Computed values

AsPS3 (space group P21/c, no. 14), two-dimensional crystal, 4-layer stack | HSE06@PBE | valence band maximum below the vacuum level 6.19 eV
B4RuZn (space group Pmm2, no. 25) | GGA-PBE | electronic DOS in a window of about ±0.2 eV centered on the Fermi energy 0.386 states/eV per atom
ordered Cd0.5Hg0.5S (space group R3m, no. 160), (11-20)-oriented surface, d_slab = 4.2 Å | GGA-PBE | electron affinity 4.19 eV
HfS2SnTe2 (space group P2/m, no. 10) | PBE+D3(BJ) | V/N 26.9 A^3/atom
ordered Ti0.5Zr0.5C (space group P4/mmm, no. 123), (1 1 0)-oriented surface, d_slab = 11.4 Å | GGA-PBE | electronic DOS in a window of about ±0.2 eV centered on the Fermi energy 0.210 states/eV per atom
ordered Ga0.5Al0.5P (space group R3m, no. 160), neutral aluminum-on-gallium antisite defect, 28-atom cell, μi = μi(pure element) | MACE-MPA-0 (machine-learned potential) | energy of formation -0.41 eV
BH4Rb, film with its surfaces parallel to the (001) planes, thickness: approx. 10 Å, indexing: ordered cell, substitution: F for outermost H | r²SCAN | electron affinity 0.60 eV
Ru2GeSi (space group P21) | PET-MAD-S 1.6 (machine-learned potential) | V/N 13.8 A^3/atom
AlCo2Cu, film with its surfaces parallel to the (001) planes, thickness: approx. 8 Å, indexing: ordered cell, substitution: Zn for outermost Al | r²SCAN | E_vac − EF 4.73 eV
Si2CGe (space group R3m), neutral C-on-Ge antisite, 28-atom cell, from the pure elements | r²SCAN | energy of formation -1.13 eV
Cd3HgS3Se (space group P3m1, no. 156), neutral cadmium monovacancy (next to 4 S), 32-atom cell, μi = μi(pure element) | MACE-MPA-0+D3(BJ) (machine-learned potential) | energy of formation 2.83 eV
ordered Mg0.5Cd0.5Te (space group I-42d, no. 122), (1 1 0)-oriented surface, d_slab = 6.9 Å | DFT-LDA | valence band maximum below the vacuum level 5.69 eV